Simulation summary

| Crystal | System | Functional | Remark | ¹⁷O quadrupole coupling C_Q (eQV_zz/h) [MHz] | Quadrupolar asymmetry parameter η_Q |
|---|---|---|---|---|---|
| a-InGaZnO4 | O atom (of a hydroxyl; neighbours Zn at 1.93 Å (which has 4 O), In at 2.25 Å (5 O), In at 2.33 Å (4 O); H at 0.973 Å; 0.97 Å from the defect) at interstitial H (charge -1; as a hydroxyl; nearest metals Zn at 2.4 Å, Ga at 2.6 Å, In at 2.6 Å, In at 2.9 Å and Zn at 3.2 Å) | HSE06 on r²SCAN geometries | such values missed their lab check; a learned potential made the glass; it may ionize in a larger cell; metals trap two of the electrons, and in HSE06 such forms are almost never as stable as charge +1; includes a lasting rearrangement of the glass | -6.00 | 0.51 |